{"compound": "CsBiO₂", "space_group": "#15", "method": "vdW-DF-cx", "E_form [eV per atom]": -1.4}
{"compound": "CsCl-type FeCo", "method": "r2SCAN", "E_form [eV per atom]": -0.2}
{"compound": "Ba₃Ir(CN)₃", "space_group": "#176", "method": "Boltzmann equation in r²SCAN", "κl,avg (300 K, phonon BTE, r2SCAN) [W/mK]": 1.93}
{"compound": "Pb₃Se₂Br₂", "space_group": "#166", "method": "HSE06+D3", "average volume per atom [A^3/atom]": 30}
{"compound": "Pt2TiGa", "space_group": "P63/mmc", "method": "r²SCAN+rVV10", "Vzz(Ga) [10²¹ V/m²]": 11.51, "field-gradient asymmetry (Vxx − Vyy)/Vzz at the Ga nucleus": 0.00, "⁶⁹Ga NQR frequency [MHz]": 23.79, "⁶⁹Ga quadrupole coupling constant [MHz]": 47.58}
{"compound": "Na₁₁Te₄F₃", "space_group": "#119", "method": "r2SCAN", "mass density [g/cc]": 3.42, "atomization energy per atom [eV per atom]": 3.02}
{"compound": "Y₄Se₅", "space_group": "#87", "method": "r2SCAN", "average volume per atom [A^3/atom]": 26}
{"compound": "TeS", "space_group": "#154", "method": "r²SCAN+D4", "E_form [eV per atom]": 0.1}
{"compound": "MgPt₃", "space_group": "#221", "method": "isotropic Eliashberg theory in PBEsol", "Tc (isotropic Migdal–Eliashberg) [K]": 0.5}
{"compound": "NaLi₄InO₄", "space_group": "#10", "method": "the Bethe-Salpeter equation (on r²SCAN's bands)", "BSE binding energy of the lowest singlet exciton [eV]": 0.703, "energy of the first bright exciton relative to the lowest singlet exciton [meV]": 0.000, "total oscillator strength f_tot of the first bright exciton [per nm³]": 1.44, "f_osc (first bright exciton, optimal polarization) [per nm³]": 4.3, "ΔEST [meV]": 163.7}
{"compound": "KLi₄Sb₄", "space_group": "#71", "method": "PBEsol", "mass density [g/cc]": 4.47, "density of states at the Fermi energy [per eV per atom]": 0.28}
{"compound": "LiScAs₂O₇", "space_group": "#5", "method": "HSE06", "calculated energy gap [eV]": 6.0}
{"compound": "In₄Sn", "space_group": "#164", "method": "r²SCAN+rVV10", "total magnetic moment per atom [μB/atom]": 0.0}
{"compound": "ZnPd(CN)₄", "space_group": "#132", "method": "r2SCAN", "mass density [g/cc]": 2.36, "energy relative to competing phases [meV atom⁻¹]": 314, "atomization energy per atom [eV per atom]": 5.33}
{"compound": "PbPd₄Te₃", "space_group": "#44", "method": "r2SCAN", "average volume per atom [A^3/atom]": 22}
{"compound": "KBC7", "space_group": "Amm2", "method": "r2SCAN", "E_form [eV per atom]": -0.1}